rhombohedral BaTiO3 (R3m, no. 160), molybdenum at the titanium position (MoTi) | DD-RSH-CAM (remark: a charge may not be stable; the carriers may be the host's own; a further charge may be stable) | lowest charge state that is stable -2 e
Mg on Ga's site with added H near the interface of Si3N4 on the polar faces of GaN, 3.2 Å into the GaN from interface 1, the Ga face, (0001), of GaN against Si3N4 | DFT-HSE06 (remark: one site in one model; its depth differs with its charge) | net magnetic moment (spin only) in charge state 0 0.00 μB
dissociation of bis(trimethylsilyl)amide from PH2(hmds) in the gas phase, hmds: bis(trimethylsilyl)amido | ωB97M-V//ωB97X-D3(BJ) (remark: not checked against measurements) | dissociation energy at 0 K 3.44 eV
zircon-type ZrSiO4, molybdenum at the silicon position (MoSi) | r2SCAN with HSE06 band edges (remark: less sure for a partly filled d or f shell; the host's gap may be too narrow) | transition level ε(+/2+) measured from the VBM 3.05 eV | transition level ε(+/2+) measured down from the CBM 3.40 eV | transition level ε(0/+) measured from the VBM 3.81 eV | donor ionization energy (0/+) 2.64 eV | acceptor ionization energy (-/0) 5.18 eV | transition level ε(-/0) measured down from the CBM 1.27 eV
amorphous Zr2Al2O7 with one added Y atom, charge +3, mean over cells | DFT-r2SCAN (remark: a learned potential made the glass) | Bader charge of Y at the migration saddle point 2.19 e | total spin magnetic moment at the top of the migration barrier 0.0 μB | NN distance of Y (migration transition state, TS) 2.05 Å | strain energy of the glass at the transition state of migration 8.32 eV
polar orthorhombic (Pca21) HfO2 with Sc on 6.25% of the cation sites and H on 3.12% of the anion sites, stress-free, one quasi-random Hf30Sc2O62H2 cell | r2SCAN+rVV10 | mean Sc charge state from Bader partitioning, positive for electron loss 2.11 e | mean Hf charge state from Bader partitioning, positive for electron loss 2.73 e | mean O charge state from Bader partitioning, positive for electron loss -1.37 e | mean H charge state from Bader partitioning, positive for electron loss -0.66 e
amorphous SiO2 with a surface OH density of 4.1 nm⁻², reaction O-H* + Si3H8 → O-SiH2(SiH3)* + SiH4 (first ligand exchange), 1.45 nm² cell | r2SCAN+rVV10 (remark: one patch of a glass that a learned potential made) | TS bond length of the new H-Si bond 2.13 Å | TS bond length of the new Si-O bond 1.85 Å | TS bond length of the scissile O-H bond 1.05 Å | Si-Si distance at the transition state (a bond that the reaction breaks) 2.77 Å | saddle-point imaginary-mode frequency (lower bound) 362 1/cm
HfC (1 1 1) (Fm-3m, no. 225), 16.1 Å slab, with a stepped cut in a cell of 6.56 × 6.56 Å at 60°, on one of the slab's two faces, for the outermost C atom | DFT-r2SCAN (remark: r2SCAN probably overstates the clean faces' magnetism; may depend on the slab's thickness) | QTAIM charge (lower of the 2 different values it takes) -1.64 e | QTAIM charge (higher of the 2 different values it takes) -1.12 e | minimum C-Hf distance 2.125 Å | lower of the 2 distinct atomic magnetic moments 0.03 μB | atomic magnetic moment, the higher of its 2 distinct values 0.09 μB | nearest-neighbor C-C distance 1.304 Å
diamond cubic Si (Fd-3m, no. 227), sulfur–nitrogen complex (S(Si)–N(i)), in its lowest form at each charge | DFT-HSE06 | trace of the relaxation volume tensor for q = +1, E_F at the VBM 10.5 Å³ | relaxation volume for q = +1, E_F at the CBM 7.7 Å³ | minimum dE_f/dε over defect orientations for biaxial tensile strain in the (001) plane, q = +1, E_F at the VBM -121 meV/% | upper bound over defect orientations of the formation energy change per unit tensile biaxial strain in the (001) plane, charge +1, Fermi level at VBM -1 meV/% | lowest slope of formation energy vs. tensile strain among defect orientations, uniaxial stress along [110], charge +1, Fermi level at the valence band maximum -131 meV/% | max. dE_f/dε over orientations (uniaxial stress ∥ [110], tensile ε > 0, q = +1, E_F = E_VBM) 30 meV/%
In2O3 (amorphous), reaction In-O + NH3 → In-NH2 + H-O of one molecule with one In-O bond, at one 2.15 Å bond picked for a low product, with the attacked In bonded to 6 O, and the leaving O to 4 In at angles of 95°, 103° and 124° to the bond | transition-state theory on r2SCAN+rVV10 (remark: not checked against measurements; a learned potential made the glass; other bonds change too; leaves out any barrier to the bond's final parting; no tunnelling or back reaction) | pre-exponential factor including the ZPE term at 25 °C (log10 of the value in s⁻¹) 14.7 | pre-exponential factor including the ZPE term at 400 °C (log10 of the value in s⁻¹) 13.8 | pre-exponential factor including the ZPE term at 900 °C (log10 of the value in s⁻¹) 13.6
lead-doped P6₃mc GaN with 1.39% substitution on the gallium sublattice (6.1×10²⁰ dopant atoms/cm³), periodic array of neutral dopants, at the undoped r2SCAN lattice, no spin-orbit coupling | TASK on r2SCAN geometries (remark: not checked against measurements) | calculated mean energy of the minority-spin Pb s level in the gap (above the valence band edge) 2.91 eV | calculated bottom of the minority-spin Pb s level in the gap (above the valence band edge) 2.75 eV | calculated top of the minority-spin Pb s level in the gap (above the valence band edge) 2.97 eV | filling of the minority-spin Pb s level in the gap 0.0 % | share on Pb of the minority-spin Pb s level in the gap 31 %
H-covered In0.5Ga0.5P(001)-2×2, band of the P-P stretch of PH2 bonded to P (one mode per cell) at the reacting site after the step PH3(g) + H* → PH2* + H2(g) (at a surface P atom; with one H on each dimer), 1.3 nm² cell | DFT-PBEsol (remark: not checked against measurements; the product may have lower forms; rough, from few k-points) | infrared intensity per cell, sum of the two in-plane polarizations 2.3 km/mol
adsorbed Rh(CH2CHCH2)(CO) on Rh(100) | optB88-vdW//rev-vdW-DF2 (remark: the same calculation in rev-vdW-DF2 missed its lab check) | formation energy w.r.t. Rh(s) + CH4(g) + H2O(g) + H2(g) 3.02 eV
an extra Rh atom in amorphous SiOₓ with x = 1.5, charge 0, mean over cells' lowest sites | r2SCAN+rVV10 on r2SCAN geometries (remark: not checked against measurements; the glass is a bond-switching model; the glass settled further in some cells) | dissolution energy relative to bulk Rh 1.38 eV | solution energy relative to a free rhodium atom -4.41 eV
[TiCl4(OH)(H2O)]2- in aqueous media, octahedral, doublet | ωB97M-V/SMD//B3LYP-D4 with no outer waters | Ti–Cl Wiberg bond index (min) 0.43 | maximum Ti–Cl Wiberg bond index 0.56 | Ti–OH Wiberg bond index 0.83 | Ti–O(H2O) WBI 0.23
gaseous MgCp(SiH3), name: (cyclopentadienyl)(silyl)magnesium | binary-encounter-Bethe (BEB) theory on G0W0 levels//ωB97X-D3(BJ) (remark: not checked against measurements) | total electron impact ionisation cross-section at 70 eV 19.6 Å² | total electron impact ionisation cross-section at 100 eV 18.4 Å² | total electron impact ionisation cross-section at 200 eV 13.9 Å² | total electron impact ionisation cross-section at 500 eV 7.89 Å² | total electron impact ionisation cross-section at 1000 eV 4.72 Å²
sulfur segregated at the Cu(111)∥W(110) coincidence interface, substituting on the most open Cu site, one solute atom per 1.11 nm², matched at 10:8 surface cells, rotated by 5.3°, W strained by -0.3% and -2.3% | DFT-r2SCAN (remark: not checked against measurements; an idealized interface, with no sites tried inside the W) | E_seg relative to a substitutional site in bulk Cu (negative if bound) -0.51 eV
hydroxylated m-HfO2(-111) surface (OH coverage: 2.3 nm⁻² terminal, 2.3 nm⁻² bridging), band of the bend of OH bonded to two Hf (the 2nd highest in wavenumber of 3 such; one mode per cell) at the reacting site after the step O-H* + HfBr4 → O-HfBr3* + HBr, 1.3 nm² cell | DFT-PBEsol (remark: not checked against measurements; the product may have lower forms) | out-of-plane IR intensity per cell 11 km/mol
fluorinated alpha-Al2O3(0001), 10.2 F/nm², reaction Al* + 3 F* + THF(g) → Al vacancy + AlF3(THF)(g) at a top Al atom (originally bonded to 3 F and 3 O), in a rebuilt form of the surface, 1.37 nm² cell | RPBE//r2SCAN+rVV10 (remark: not checked against measurements; the surface has many rebuilt forms, and lower ones may exist) | overall reaction energy per removed atom 1.54 eV
reaction Ru(CO)4* → Ru(CO)3* + CO* on Ru/Si-terminated CsCl-type RuSi(110) precovered with 14.4 Si per nm², 0.97 nm² cell | r2SCAN+rVV10//rev-vdW-DF2 (remark: the same calculation in rev-vdW-DF2 missed its lab check on clean surfaces' barriers) | TS energy vs. gas-phase reactant -2.14 eV
gaseous Sb(NH2)3, name: triamidoantimony | binary-encounter-Bethe (BEB) theory on G0W0 levels//ωB97X-D3(BJ) (remark: this method missed its lab check) | maximum of the total ionization cross section σ_ion(E) for electron collisions 13.4 Å²
IrAl (Pm-3m, no. 221), potassium at the aluminum position (KAl) | DFT-r2SCAN | Bader charge on K 0.51 e | magnetic moment on the K atom 0 μB | relaxation volume ΔV_rel 10.3 Å³ | minimum K-Ir distance 2.73 Å | minimum K-Al distance 3.00 Å
β-Si3N4(0001) terminated with 6.0 NH2 and 6.0 NH groups per nm², reaction Si-N-H* + TaCl5 → Si-N-TaCl4* + HCl (next cycle's ligand exchange; following N-H* + SiCl4 → N-SiCl3* + HCl and then N-SiCl3* + NH3 → N-SiCl2(NH2)* + HCl and then N-SiCl2(NH2)* + NH3 → N-SiCl(NH2)2* + HCl and then N-SiCl(NH2)2* + NH3 → N-Si(NH2)3* + HCl; the grafted Si is bonded to one NH of the surface), 1.50 nm² cell | RPBE//r2SCAN+rVV10 (remark: not checked against measurements) | adsorption energy E_ads of the reactant (negative = exothermic) -0.62 eV | net energy change from isolated reactants to isolated products 0.01 eV | overall reaction energy at the most favourable site found (isolated reactants → isolated products) -0.05 eV | ΔE (separated reactants → adsorbed products, before desorption) -0.05 eV | desorption energy of the gas-phase product 0.06 eV
the aqueous cleavage of the Si-O bond of SiF3-OSi(OH)3 (a cluster model of SiO2) by HF, 2 further explicit waters, etchant at 1 mol/L, associative path | LC-ωPBE-D3(BJ)/SMD//B3LYP-D4 (remark: this method missed its lab check) | ΔG(separated reactants → product complex) at 25 °C 18.4 kJ/mol